## the gas-phase dissociative electron attachment e⁻ + SnMe3(CH2Ph) → SnMe2(CH2Ph)⁻ + CH3
ωB97M-V//ωB97X-D3(BJ) results
remark: not checked against measurements
thermochemical threshold at 0 K: 1.12 eV

## CCHCHCHCO* → CCHCHCHC* + O* on Rh(111) precovered with 7.9 O/nm², periodic surface cell of 1.01 square nanometres
harmonic transition-state theory on optB88-vdW//rev-vdW-DF2 results
remark: the same calculation in rev-vdW-DF2 missed its lab check on clean surfaces' barriers; the layer rearranges into a higher form than its reference, and a lower one may exist; the barrier may be too high, as the path starts above the reactants' lowest state; the search may have missed a lower arrangement of the layer
200 °C forward rate constant, log10(k/s⁻¹): -7.6
300 °C forward rate constant, log10(k/s⁻¹): -4.0
400 °C forward rate constant, log10(k/s⁻¹): -1.4
log10 of the reverse rate constant in s⁻¹ at 300 °C, per site at unit coverages: 2.0

## gaseous GaBr3(NMe3)
PBE0-D3(BJ) results
R(Ga-Br), central atom-ligand: 2.305 Å
R(Ga-N), central atom-ligand: 2.073 Å
q_IAO of the central Ga: 0.57 e
net atomic charge of the central gallium atom by Bader partitioning: 1.48 e

## removal of OAc from gaseous Al(OAc)2 to leave Al(OAc)
PBE0-D3(BJ)//ωB97X-D3(BJ) results
remark: not checked against measurements
bond cleavage energy at 0 K: 3.81 eV

## gas-phase reaction CFCl3 → CFCl2 + Cl
PBE0-D3(BJ) results
bond dissociation enthalpy at 298 K: 302.5 kJ/mol
reaction entropy change at 298 K, 1 bar: 154 J/(mol K)

## product complex (PC) for InCl3 + HI → InCl2I + HCl (protolysis, gas phase), spin-zero state
PBE0-D3(BJ)//ωB97X-D3(BJ) results
remark: not checked against measurements
enthalpy relative to the separated reactants at 298 K: -62.7 kJ/mol

## HfCp2Me2 adsorbed on amorphous SiO2 with 4.1 F per nm², undissociated, 0.69 molecules/nm²
r²SCAN+rVV10 results
remark: one small patch, and a learned potential made the glass; the surface is metastable, as it has a lower form
surface deformation energy: 0.02 eV
adsorbate distortion energy: 0.03 eV
interaction energy of the deformed adsorbate and surface: -0.73 eV
non-local van der Waals contribution to the adsorption energy: -0.59 eV

## the reaction Si2H6* → SiH3SiH2* + H* on Ir(111) precovered with 7.8 Si per nm², 1.03 nm² cell
RPBE//rev-vdW-DF2 results
remark: not checked against measurements
reaction energy for separately adsorbed reactants and products: -1.05 eV